Calculated properties

gas-phase reaction BMe2Ph → BMe2 + Ph
functional: a collision-limit estimate on ωB97M(2)//PBE0-D3(BJ)
remark: not checked against measurements
upper-bound log10 k(p→∞) at 200 °C, with k in s⁻¹: -34.7
upper-bound log10 k(p→∞) at 300 °C, with k in s⁻¹: -25.2
upper-bound log10 k(p→∞) at 400 °C, with k in s⁻¹: -18.5

gas-phase reaction MoOF4 → MoF4 + O
functional: a collision-limit estimate on r²SCAN-D4//PBE0-D3(BJ)
remark: not checked against measurements
upper-bound log10 k(p→∞) at 200 °C, with k in s⁻¹: -49.4
upper-bound log10 k(p→∞) at 300 °C, with k in s⁻¹: -37.6
upper-bound log10 k(p→∞) at 400 °C, with k in s⁻¹: -29.3

gas-phase reaction PH2(NEt2) → PH2 + NEt2
functional: a collision-limit estimate on PBE0-D3(BJ)
remark: not checked against measurements
upper-bound log10 k(p→∞) at 200 °C, with k in s⁻¹: -9.7
upper-bound log10 k(p→∞) at 300 °C, with k in s⁻¹: -4.7
upper-bound log10 k(p→∞) at 400 °C, with k in s⁻¹: -1.2

gas-phase reaction [Ag(OtBu)]2 → 2 Ag(OtBu)
functional: a collision-limit estimate on ωB97M(2)//PBE0-D3(BJ)
remark: not checked against measurements
upper-bound log10 k(p→∞) at 200 °C, with k in s⁻¹: -2.1
upper-bound log10 k(p→∞) at 300 °C, with k in s⁻¹: 1.7
upper-bound log10 k(p→∞) at 400 °C, with k in s⁻¹: 4.3

gas-phase reaction Mg(OH)2 → Mg(OH) + OH
functional: a collision-limit estimate on ωB97M(2)//PBE0-D3(BJ)
remark: not checked against measurements
upper-bound log10 k(p→∞) at 200 °C, with k in s⁻¹: -31.4
upper-bound log10 k(p→∞) at 300 °C, with k in s⁻¹: -23.0
upper-bound log10 k(p→∞) at 400 °C, with k in s⁻¹: -17.1

gas-phase reaction LaCp3(NH2Me) → LaCp3 + MeNH2
functional: a collision-limit estimate on CCSD(T)//PBE0-D3(BJ)
remark: not checked against measurements
upper-bound log10 k(p→∞) at 200 °C, with k in s⁻¹: 8.2
upper-bound log10 k(p→∞) at 300 °C, with k in s⁻¹: 9.8
upper-bound log10 k(p→∞) at 400 °C, with k in s⁻¹: 11.0

gas-phase reaction Zn(SiH3)2 → Zn(SiH3) + SiH3
functional: a collision-limit estimate on r²SCAN-D4//PBE0-D3(BJ)
remark: not checked against measurements
upper-bound log10 k(p→∞) at 200 °C, with k in s⁻¹: -10.4
upper-bound log10 k(p→∞) at 300 °C, with k in s⁻¹: -5.3
upper-bound log10 k(p→∞) at 400 °C, with k in s⁻¹: -1.8

the gas-phase reaction ZrF3Cl → ZrF3 + Cl
functional: a collision-limit estimate on r²SCAN-D4//PBE0-D3(BJ)
remark: not checked against measurements
upper-bound log10 k(p→∞) at 200 °C, with k in s⁻¹: -38.2
upper-bound log10 k(p→∞) at 300 °C, with k in s⁻¹: -28.7
upper-bound log10 k(p→∞) at 400 °C, with k in s⁻¹: -22.0

the gas-phase reaction Si(nPr)F3 → SiF3 + nPr
functional: a collision-limit estimate on PBE0-D3(BJ)
remark: not checked against measurements
upper-bound log10 k(p→∞) at 200 °C, with k in s⁻¹: -23.7
upper-bound log10 k(p→∞) at 300 °C, with k in s⁻¹: -16.0
upper-bound log10 k(p→∞) at 400 °C, with k in s⁻¹: -10.7

gas-phase reaction MgF → Mg + F
functional: a collision-limit estimate on ωB97M(2)//PBE0-D3(BJ)
remark: not checked against measurements
upper-bound log10 k(p→∞) at 200 °C, with k in s⁻¹: -32.7
upper-bound log10 k(p→∞) at 300 °C, with k in s⁻¹: -24.5
upper-bound log10 k(p→∞) at 400 °C, with k in s⁻¹: -18.7

gas-phase reaction PbCl → Pb + Cl
functional: a collision-limit estimate on CCSD(T)//PBE0-D3(BJ)
remark: not checked against measurements; spin-orbit coupling is treated only roughly
upper-bound log10 k(p→∞) at 200 °C, with k in s⁻¹: -19.0
upper-bound log10 k(p→∞) at 300 °C, with k in s⁻¹: -13.2
upper-bound log10 k(p→∞) at 400 °C, with k in s⁻¹: -9.2

gas-phase reaction SbCl2(SH) → SbCl2 + SH
functional: a collision-limit estimate on PBE0-D3(BJ)
remark: not checked against measurements
upper-bound log10 k(p→∞) at 200 °C, with k in s⁻¹: -10.6
upper-bound log10 k(p→∞) at 300 °C, with k in s⁻¹: -5.7
upper-bound log10 k(p→∞) at 400 °C, with k in s⁻¹: -2.3

gas-phase reaction [AlMe2(OEt)]2 → 2 AlMe2(OEt)
functional: a collision-limit estimate on ωB97M(2)//PBE0-D3(BJ)
remark: not checked against measurements
upper-bound log10 k(p→∞) at 200 °C, with k in s⁻¹: -5.7
upper-bound log10 k(p→∞) at 300 °C, with k in s⁻¹: -1.1
upper-bound log10 k(p→∞) at 400 °C, with k in s⁻¹: 2.2

gas-phase reaction GaEt2 → GaEt + Et
functional: a collision-limit estimate on CCSD(T)//PBE0-D3(BJ)
remark: not checked against measurements
upper-bound log10 k(p→∞) at 200 °C, with k in s⁻¹: 6.4
upper-bound log10 k(p→∞) at 300 °C, with k in s⁻¹: 8.7
upper-bound log10 k(p→∞) at 400 °C, with k in s⁻¹: 10.3

gas-phase reaction BMe2(NC4H8) → BMe2 + NC4H8, NC4H8: pyrrolidino
functional: a collision-limit estimate on ωB97M(2)//PBE0-D3(BJ)
remark: not checked against measurements
upper-bound log10 k(p→∞) at 200 °C, with k in s⁻¹: -37.7
upper-bound log10 k(p→∞) at 300 °C, with k in s⁻¹: -27.5
upper-bound log10 k(p→∞) at 400 °C, with k in s⁻¹: -20.4

gas-phase reaction TiCp2F2 → TiCp2F + F
functional: a collision-limit estimate on ωB97M-V//PBE0-D3(BJ)
remark: not checked against measurements
upper-bound log10 k(p→∞) at 200 °C, with k in s⁻¹: -30.6
upper-bound log10 k(p→∞) at 300 °C, with k in s⁻¹: -22.1
upper-bound log10 k(p→∞) at 400 °C, with k in s⁻¹: -16.2

gas-phase reaction Sn(OH)2 → Sn(OH) + OH
functional: a collision-limit estimate on ωB97M-V//PBE0-D3(BJ)
remark: not checked against measurements
upper-bound log10 k(p→∞) at 200 °C, with k in s⁻¹: -26.5
upper-bound log10 k(p→∞) at 300 °C, with k in s⁻¹: -18.9
upper-bound log10 k(p→∞) at 400 °C, with k in s⁻¹: -13.5

the gas-phase reaction Sr(mmp)2 → Sr(mmp) + mmp, mmp: 1-methoxy-2-methyl-2-propoxo
functional: a collision-limit estimate on PBE0-D3(BJ)
remark: not checked against measurements
upper-bound log10 k(p→∞) at 200 °C, with k in s⁻¹: -24.7
upper-bound log10 k(p→∞) at 300 °C, with k in s⁻¹: -16.7
upper-bound log10 k(p→∞) at 400 °C, with k in s⁻¹: -11.2

gas-phase reaction GaMe3(py) → GaMe3 + pyridine, py: pyridine
functional: a collision-limit estimate on ωB97M(2)//PBE0-D3(BJ)
remark: not checked against measurements
upper-bound log10 k(p→∞) at 200 °C, with k in s⁻¹: 9.4
upper-bound log10 k(p→∞) at 300 °C, with k in s⁻¹: 10.8
upper-bound log10 k(p→∞) at 400 °C, with k in s⁻¹: 11.9

gas-phase reaction [InF3]2 → 2 InF3
functional: a collision-limit estimate on r²SCAN-D4//PBE0-D3(BJ)
remark: not checked against measurements
upper-bound log10 k(p→∞) at 200 °C, with k in s⁻¹: -4.1
upper-bound log10 k(p→∞) at 300 °C, with k in s⁻¹: -0.2
upper-bound log10 k(p→∞) at 400 °C, with k in s⁻¹: 2.6

gas-phase reaction PH2(iPr) → PH2 + iPr
functional: a collision-limit estimate on CCSD(T)//PBE0-D3(BJ)
remark: not checked against measurements
upper-bound log10 k(p→∞) at 200 °C, with k in s⁻¹: -11.9
upper-bound log10 k(p→∞) at 300 °C, with k in s⁻¹: -6.5
upper-bound log10 k(p→∞) at 400 °C, with k in s⁻¹: -2.8

the gas-phase reaction NbCl2 → NbCl + Cl
functional: a collision-limit estimate on CCSD(T)//PBE0-D3(BJ)
remark: not checked against measurements
upper-bound log10 k(p→∞) at 200 °C, with k in s⁻¹: -38.8
upper-bound log10 k(p→∞) at 300 °C, with k in s⁻¹: -29.2
upper-bound log10 k(p→∞) at 400 °C, with k in s⁻¹: -22.5

gas-phase reaction SiF(OMe)3 → Si(OMe)3 + F
functional: a collision-limit estimate on ωB97M-V//PBE0-D3(BJ)
remark: not checked against measurements
upper-bound log10 k(p→∞) at 200 °C, with k in s⁻¹: -58.3
upper-bound log10 k(p→∞) at 300 °C, with k in s⁻¹: -45.1
upper-bound log10 k(p→∞) at 400 °C, with k in s⁻¹: -35.8

gas-phase reaction SiF3(NC4H8) → SiF3 + NC4H8, NC4H8: pyrrolidino
functional: a collision-limit estimate on CCSD(T)//PBE0-D3(BJ)
remark: not checked against measurements
upper-bound log10 k(p→∞) at 200 °C, with k in s⁻¹: -29.5
upper-bound log10 k(p→∞) at 300 °C, with k in s⁻¹: -21.0
upper-bound log10 k(p→∞) at 400 °C, with k in s⁻¹: -15.0

gas-phase reaction GeF3(OH) → GeF2(OH) + F
functional: a collision-limit estimate on r²SCAN-D4//PBE0-D3(BJ)
remark: not checked against measurements
upper-bound log10 k(p→∞) at 200 °C, with k in s⁻¹: -38.6
upper-bound log10 k(p→∞) at 300 °C, with k in s⁻¹: -28.8
upper-bound log10 k(p→∞) at 400 °C, with k in s⁻¹: -21.9

gas-phase reaction GeMe3(CH2Ph) → GeMe3 + CH2Ph
functional: a collision-limit estimate on ωB97M-V//PBE0-D3(BJ)
remark: not checked against measurements
upper-bound log10 k(p→∞) at 200 °C, with k in s⁻¹: -12.3
upper-bound log10 k(p→∞) at 300 °C, with k in s⁻¹: -6.7
upper-bound log10 k(p→∞) at 400 °C, with k in s⁻¹: -2.8

gas-phase reaction ReCp(CO)2(thf) → ReCp(CO)(thf) + CO, thf: tetrahydrofuran
functional: a collision-limit estimate on PBE0-D3(BJ)
remark: not checked against measurements
upper-bound log10 k(p→∞) at 200 °C, with k in s⁻¹: -11.9
upper-bound log10 k(p→∞) at 300 °C, with k in s⁻¹: -6.6
upper-bound log10 k(p→∞) at 400 °C, with k in s⁻¹: -2.9

gas-phase reaction SiHMe(OEt)2 → SiHMe(OEt) + OEt
functional: a collision-limit estimate on CCSD(T)//PBE0-D3(BJ)
remark: not checked against measurements
upper-bound log10 k(p→∞) at 200 °C, with k in s⁻¹: -35.3
upper-bound log10 k(p→∞) at 300 °C, with k in s⁻¹: -25.5
upper-bound log10 k(p→∞) at 400 °C, with k in s⁻¹: -18.7

the gas-phase reaction [GaHMe2]2 → 2 GaHMe2
functional: a collision-limit estimate on CCSD(T)//PBE0-D3(BJ)
remark: not checked against measurements
upper-bound log10 k(p→∞) at 200 °C, with k in s⁻¹: 7.8
upper-bound log10 k(p→∞) at 300 °C, with k in s⁻¹: 9.8
upper-bound log10 k(p→∞) at 400 °C, with k in s⁻¹: 11.1

gas-phase reaction CrF2 → CrF + F
functional: a collision-limit estimate on ωB97M-V//PBE0-D3(BJ)
remark: not checked against measurements
upper-bound log10 k(p→∞) at 200 °C, with k in s⁻¹: -38.9
upper-bound log10 k(p→∞) at 300 °C, with k in s⁻¹: -29.3
upper-bound log10 k(p→∞) at 400 °C, with k in s⁻¹: -22.6

gas-phase reaction Ti(MeCp)H3 → Ti(MeCp)H2 + H
functional: a collision-limit estimate on CCSD(T)//PBE0-D3(BJ)
remark: not checked against measurements
upper-bound log10 k(p→∞) at 200 °C, with k in s⁻¹: -9.9
upper-bound log10 k(p→∞) at 300 °C, with k in s⁻¹: -5.1
upper-bound log10 k(p→∞) at 400 °C, with k in s⁻¹: -1.7

gas-phase reaction Si(nPr)(OMe)3 → Si(OMe)3 + nPr
functional: a collision-limit estimate on CCSD(T)//PBE0-D3(BJ)
remark: not checked against measurements
upper-bound log10 k(p→∞) at 200 °C, with k in s⁻¹: -23.0
upper-bound log10 k(p→∞) at 300 °C, with k in s⁻¹: -15.5
upper-bound log10 k(p→∞) at 400 °C, with k in s⁻¹: -10.1